r²SCAN run on amorphous InGaZnO4 of low density (4.75 g/cm³), 9 O atoms (those within 4 Å of the defect) at an O vacancy (charge 0; the missing O was bonded to 1 In, 1 Ga and 1 Zn; nearest metals In at 1.6 Å, Ga at 1.7 Å, Zn at 1.8 Å, In at 3.7 Å and Zn at 4.0 Å) (remark: not checked against measurements; a learned potential made the glass) finished: mean initial-state O 1s binding-energy shift (relative to the same atoms without the defect) = 0.00 eV